Simulation summary

According to hybrid DFT (HSE06), an ultrathin sheet of molybdenum ditelluride has an IP of 5.20 eV.